Simulation summary

When Cu3Au-type Mn3Sb is calculated with DFT-r2SCAN, the largest atomic magnetic moment is 4.01 Bohr magnetons, the μ0M is 0.57 T, the absolute value of the spin polarization at EF is 49 % and the energy of the lowest non-ferromagnetic order relative to the ferromagnetic state is -119 meV per magnetic atom. We ran DFT-r2SCAN on triclinic CrTe7O16 (space group P1) and found that its largest atomic magnetic moment is 2.40 Bohr magnetons, its μ0M is 0.00 T and its energy of the lowest non-ferromagnetic order relative to the ferromagnetic state is -2 meV per magnetic atom.